{"formula": "monoclinic CuBr2 (cupric bromide)", "sg": "C2/m, monoclinic", "case": "two-dimensional crystal, 2 layers", "xc": "PBE+D3(BJ)", "density of states within about 0.2 eV of the Fermi level [states/eV per atom]": 0.685}
{"formula": "FeCoNi", "sg": "Imm2", "xc": "LDA", "remark": "doubtful", "density of states within about 0.2 eV of the Fermi level [states/eV per atom]": 1.391, "spin polarisation near the Fermi level [%]": -33.11}
{"formula": "orthorhombic ZrTa4C5", "sg": "Immm, orthorhombic", "case": "(0 1 0)-oriented surface, 9.0 Å film", "xc": "PBE", "density of states within about 0.2 eV of the Fermi level [states/eV per atom]": 0.276}
{"formula": "orthorhombic ordered Hf0.5Ti0.5C", "sg": "Pmmn, orthorhombic", "xc": "PBEsol", "density of states within about 0.2 eV of the Fermi level [states/eV per atom]": 0.150}
{"formula": "cubic Au (gold)", "sg": "Im-3m, cubic", "case": "(1 1 0)-oriented surface, 4.6 Å film", "xc": "PW91+SOC", "density of states within about 0.2 eV of the Fermi level [states/eV per atom]": 0.343}
{"formula": "hexagonal NbSe2 (niobium diselenide)", "sg": "P63/mmc, hexagonal", "case": "two-dimensional crystal, 4 layers", "xc": "LDA", "density of states within about 0.2 eV of the Fermi level [states/eV per atom]": 0.862}
{"formula": "hexagonal Cu3Sn", "sg": "P63/mmc, hexagonal", "case": "(0001)-oriented surface, 4.3 Å film", "xc": "PBEsol", "density of states within about 0.2 eV of the Fermi level [states/eV per atom]": 0.518}
{"formula": "rock-salt thorium mononitride", "case": "(0 0 1)-oriented surface, 12.8 Å film", "xc": "r2SCAN+rVV10", "density of states within about 0.2 eV of the Fermi level [states/eV per atom]": 0.453}
{"formula": "CoB", "sg": "Pnma", "xc": "PBEsol", "remark": "doubtful", "density of states within about 0.2 eV of the Fermi level [states/eV per atom]": 0.179}
{"formula": "hexagonal BaMg2", "sg": "P63/mmc, hexagonal", "case": "(10-10)-oriented surface, 11.4 Å film", "xc": "r2SCAN", "density of states within about 0.2 eV of the Fermi level [states/eV per atom]": 0.908}
{"formula": "tetragonal TiRhCoAl", "sg": "P4mm, tetragonal", "case": "(1 1 0)-oriented surface, 8.5 Å film", "xc": "revPBE", "remark": "doubtful", "density of states within about 0.2 eV of the Fermi level [states/eV per atom]": 0.347}
{"formula": "Fe2SeTe", "sg": "Pmmn", "case": "(100) surface, 7.8 Å film", "xc": "PBEsol", "density of states within about 0.2 eV of the Fermi level [states/eV per atom]": 1.113, "spin polarisation near the Fermi level [%]": -32.88, "largest spin moment on one atom [μB]": 1.272}
{"formula": "zinc-blende GaBi", "sg": "F-43m", "case": "(110) surface, 13.4 Å film", "xc": "LDA", "remark": "doubtful", "density of states within about 0.2 eV of the Fermi level [states/eV per atom]": 0.048}
{"formula": "SbTe2I", "sg": "Pmma", "case": "(001) surface, 11.3 Å film", "xc": "r2SCAN", "density of states within about 0.2 eV of the Fermi level [states/eV per atom]": 0.174}
{"formula": "Tl2PbSnTe4", "case": "(100)-oriented film, about 7 Å thick ({0001} on the underlying hexagonal axes), with Cs for the outermost Tl", "xc": "PBE", "density of states within about 0.2 eV of the Fermi level [states/eV per atom]": 0.652}
{"formula": "TaW2Mo3", "sg": "Cmm2", "case": "(010) surface, 9.0 Å film", "xc": "vdW-DF-cx", "density of states within about 0.2 eV of the Fermi level [states/eV per atom]": 0.825}
{"formula": "In", "sg": "Im-3m", "case": "(001) surface, 17.1 Å film", "xc": "PBE", "density of states within about 0.2 eV of the Fermi level [states/eV per atom]": 0.491}
{"formula": "trigonal Ce2O3 (cerous oxide)", "sg": "P-3m1, trigonal", "case": "(0001)-oriented surface, 17.8 Å film", "xc": "PBEsol", "density of states within about 0.2 eV of the Fermi level [states/eV per atom]": 1.808, "spin polarisation near the Fermi level [%]": 95.93, "largest spin moment on one atom [μB]": 0.913}
{"formula": "nisbite (nickel diantimonide)", "case": "(0 1 0)-oriented surface, 15.7 Å film", "xc": "PBEsol", "density of states within about 0.2 eV of the Fermi level [states/eV per atom]": 0.491}
{"formula": "orthorhombic HfTiN", "sg": "Cmmm, orthorhombic", "xc": "revPBE", "density of states within about 0.2 eV of the Fermi level [states/eV per atom]": 0.452}
{"formula": "B2 IrAl", "xc": "LDA", "remark": "doubtful", "density of states within about 0.2 eV of the Fermi level [states/eV per atom]": 0.272}
{"formula": "orthorhombic TaNiB2", "sg": "Pnma, orthorhombic", "case": "(0 0 1)-oriented surface, 12.2 Å film", "xc": "r2SCAN", "density of states within about 0.2 eV of the Fermi level [states/eV per atom]": 0.459}
{"formula": "Si2SnGe", "sg": "P4/mmm", "case": "(110) surface, 10.9 Å film", "xc": "r2SCAN", "density of states within about 0.2 eV of the Fermi level [states/eV per atom]": 0.385}
{"formula": "monoclinic WMoIn2As2", "sg": "C2/m, monoclinic", "case": "(1 0 0)-oriented surface, 9.3 Å film", "xc": "PBE", "density of states within about 0.2 eV of the Fermi level [states/eV per atom]": 0.743}
{"formula": "orthorhombic Fe3CoPdNi", "sg": "Amm2, orthorhombic", "case": "(0 1 0)-oriented surface, 5.5 Å film", "xc": "PBEsol", "density of states within about 0.2 eV of the Fermi level [states/eV per atom]": 1.107, "spin polarisation near the Fermi level [%]": -62.46, "largest spin moment on one atom [μB]": 3.029}
{"formula": "cubic CoCuAl", "sg": "F-43m, cubic", "case": "(1 1 0)-oriented surface, 7.7 Å film", "xc": "PBEsol", "density of states within about 0.2 eV of the Fermi level [states/eV per atom]": 1.117}
{"formula": "δ′-dititanium nitride", "xc": "PBEsol", "density of states within about 0.2 eV of the Fermi level [states/eV per atom]": 0.414}
{"formula": "CrB-type scandium monosilicide", "case": "(0 0 1)-oriented surface, 10.9 Å film", "xc": "PBEsol", "density of states within about 0.2 eV of the Fermi level [states/eV per atom]": 0.546}
{"formula": "tetragonal ScBSe3", "sg": "I-4m2, tetragonal", "xc": "PBEsol", "density of states within about 0.2 eV of the Fermi level [states/eV per atom]": 0.314}
{"formula": "B2 ZrRu", "case": "(1 1 0)-oriented surface, 13.7 Å film", "xc": "LDA", "density of states within about 0.2 eV of the Fermi level [states/eV per atom]": 0.608}
{"formula": "tetragonal ThMn2Ge2", "sg": "I4/mmm, tetragonal", "case": "(1 0 0)-oriented surface, 8.0 Å film", "xc": "r2SCAN", "density of states within about 0.2 eV of the Fermi level [states/eV per atom]": 0.566, "spin polarisation near the Fermi level [%]": -5.44}
{"formula": "trigonal PtSeTe", "sg": "P3m1, trigonal", "case": "(11-20)-oriented surface, 9.8 Å film", "xc": "PBE", "density of states within about 0.2 eV of the Fermi level [states/eV per atom]": 0.311}